A (11$\bar{2}$0) slab of intermetallic CoNi (P$\bar{6}$m2, hexagonal) (6.1 Å slab) was studied in BEEF-vdW, where its net spin moment equals 1.3 μ_B/atom.

Within r²SCAN, Mn3Cr4Fe3CoSi5 (R3m) (remark: doubtful) is found to have a net spin moment of 0.1 μ_B/atom.

manganese cobalt gallium carbide (Mn$_2$Co$_4$Ga$_2$C) (I4/mmm, tetragonal) was studied in PBEsol+SOC, where its net spin moment equals 0.8 μ_B/atom.

Within r²SCAN, intermetallic GdPd$_4$In (F$\bar{4}$3m, cubic) is found to have a net spin moment of 1.2 μ_B/atom.

Within HSE, a (100)-oriented surface of Pb2HfRuO6 (lead hafnium ruthenium oxide) (I4/m, No. 87) (t_film = 11.3 Å) is found to have a net spin moment of 0.2 μ_B/atom.

intermetallic Fe$_5$MnCoNi$_5$ (Cm, monoclinic) was studied in HSE, where its net spin moment equals 2.0 μ_B/atom.

Within GGA-PBEsol, manganese rhenium cadmium germanide (Mn$_2$ReCdGe$_2$) (Cccm, orthorhombic) is found to have a net spin moment of 0.7 μ_B/atom.

vanadium dioxide (I4/m, tetragonal) was studied in r²SCAN, where its net spin moment equals 0.3 μ_B/atom.